[rev-vdW-DF2] CCHCH2CHCCH2CH2CO(a) → CCHCH2CHCCHCH2CO(a) + H(a) on the Ir(111) facet: C-H distance in the transition state (breaking bond) = 1.55 Å, magnitude of the transition state's imaginary frequency (rigid slab) = 782 cm-1, net Bader charge on the adsorbate in the transition state = -0.81 e, zero-point correction to the forward barrier = -0.17 eV
[rev-vdW-DF2] reaction W((CH3)3CN)2(N(CH3)2)2* → W((CH3)3CN)2(CH3NCH2)(N(CH3)2)* + H* on W(110): C-H distance in the transition state (breaking bond) = 1.54 Å, magnitude of the transition state's imaginary frequency (rigid slab) = 910 cm-1, net Bader charge on the adsorbate in the transition state = -1.76 e, zero-point correction to the forward barrier = -0.13 eV
[rev-vdW-DF2] the reaction CH3NC(CH3)O* + O* → CH3C(O)NCH2* + OH* on Rh(111): C-H distance in the transition state (breaking bond) = 1.44 Å, H-O distance in the transition state (forming bond) = 1.44 Å, magnitude of the transition state's imaginary frequency (rigid slab) = 1401 cm-1, net Bader charge on the adsorbate in the transition state = -1.02 e, zero-point correction to the forward barrier = -0.18 eV
[rev-vdW-DF2] reaction Mo((CH3)3CN)* → Mo(CH3C(CH2)(CH3)N)* + H* on Mo/N-terminated β-Mo2N(001): C-H distance in the transition state (breaking bond) = 1.60 Å, magnitude of the transition state's imaginary frequency (rigid slab) = 1031 cm-1, net Bader charge on the adsorbate in the transition state = -0.66 e, zero-point correction to the forward barrier = -0.16 eV
[rev-vdW-DF2] reaction Mo((CH3)3CN)2(N(CH3)2)2* → Mo((CH3)3CN)2(CH3NCH2)(N(CH3)2)* + H* on Mo(110): C-H distance in the transition state (breaking bond) = 1.60 Å, magnitude of the transition state's imaginary frequency (rigid slab) = 933 cm-1, net Bader charge on the adsorbate in the transition state = -1.81 e, zero-point correction to the forward barrier = -0.15 eV
[rev-vdW-DF2] CH2CHCHCH2(a) → CH2CHCHCH(a) + H(a) on the Ru(10-11) facet: C-H distance in the transition state (breaking bond) = 1.61 Å, magnitude of the transition state's imaginary frequency (rigid slab) = 859 cm-1, net Bader charge on the adsorbate in the transition state = -0.61 e, zero-point correction to the forward barrier = -0.13 eV
[rev-vdW-DF2] CH2NH(a) → CHNH(a) + H(a) on CoSi2(110)-Co/Si: C-H distance in the transition state (breaking bond) = 1.55 Å, magnitude of the transition state's imaginary frequency (rigid slab) = 682 cm-1, net Bader charge on the adsorbate in the transition state = -1.23 e, zero-point correction to the forward barrier = -0.16 eV
[rev-vdW-DF2] CH3NCH2* → CH2NCH2* + H* on the Si-terminated tetragonal MoSi2(112) surface: C-H distance in the transition state (breaking bond) = 1.62 Å, magnitude of the transition state's imaginary frequency (rigid slab) = 667 cm-1, net Bader charge on the adsorbate in the transition state = -1.34 e, zero-point correction to the forward barrier = -0.15 eV